Computed values

KGe2H3O5 (space group P1)
functional: r²SCAN
static dielectric constant ε$_0$: 7.0

ordered SrSn$_{0.5}$Si$_{0.5}$O$_3$ (space group P2$_1$, #4)
functional: r²SCAN
static dielectric constant ε$_0$: 9.7

Ba3SrCl8 (space group Pm-3m)
functional: GGA-PBEsol
static dielectric constant ε$_0$: 7.8

CsRbNaAlH$_6$ (space group F-43m, #216), (001)-plane biaxial strain: +0.5%
functional: GGA-PBEsol
static dielectric constant ε$_0$: 8.8